Calculated properties

RuF5(ads) → RuF4(ads) + F(ads) on Ru(0001) at a NH precoverage of 7.9 nm⁻², cell cross-section 1.02 nm^2
functional: harmonic transition-state theory on RPBE//rev-vdW-DF2
remark: the layer rearranges into a higher form than its reference, and a lower one may exist; may be too fast, as any rise to the separated fragments isn't counted
log₁₀ of the forward rate constant kf (s⁻¹) at 200 °C: 8.1
log₁₀ of the forward rate constant kf (s⁻¹) at 300 °C: 9.1
log₁₀ of the forward rate constant kf (s⁻¹) at 400 °C: 9.8
log10 γ (reaction probability per gas-phase collision with the surface, no blocking by the layer, 300 °C): 0.0

the reaction CHCHC* → CHC* + CH* on Ir(100)
functional: harmonic transition-state theory on rev-vdW-DF2
remark: this method missed its lab check on barriers
log₁₀ of the forward rate constant kf (s⁻¹) at 200 °C: 3.0
log₁₀ of the forward rate constant kf (s⁻¹) at 300 °C: 4.8
log₁₀ of the forward rate constant kf (s⁻¹) at 400 °C: 6.1
log10 kb (s⁻¹ per site, unit coverages) at 300 °C: -3.3

decomposition of the ZnI adsorbate to Zn and I adatoms on molybdenum (110)
functional: harmonic transition-state theory on rev-vdW-DF2
remark: this method missed its lab check on barriers; a bond is so stretched that an adsorbate may be little more than its pieces
log₁₀ of the forward rate constant kf (s⁻¹) at 200 °C: 12.1
log₁₀ of the forward rate constant kf (s⁻¹) at 300 °C: 12.2
log₁₀ of the forward rate constant kf (s⁻¹) at 400 °C: 12.2

decomposition of surface-bound RhH(CO)4 to surface-bound Rh(CO)4 and H on Rh(111) with 7.9 coadsorbed O atoms per nm², cell cross-section 1.01 nm^2
functional: harmonic transition-state theory on optB88-vdW//rev-vdW-DF2
remark: the same calculation in rev-vdW-DF2 missed its lab check on clean surfaces' barriers; a ligand is bound by another atom than usual; the layer rearranges into a higher form than its reference, and a lower one may exist; an adsorbed state may be short-lived; it may split as it lands; the search may have missed a lower arrangement of the layer; the saddle is mainly another motion than the bond's breaking; may be too fast, as any rise to the separated fragments isn't counted
log₁₀ of the forward rate constant kf (s⁻¹) at 200 °C: 13.0
log₁₀ of the forward rate constant kf (s⁻¹) at 300 °C: 13.1
log₁₀ of the forward rate constant kf (s⁻¹) at 400 °C: 13.1